DFT results

Formula; Symmetry; Case; Theory; Mean atomic volume [Å3/atom]
Al5P2AsSb2; R3m; R3m ordered phase, 21% dissimilar pairs; PET-MAD-S 1.6 (machine-learned potential); 24.4
Mn3NiAl4; Pmmm; -; GGA-PBEsol; 12.1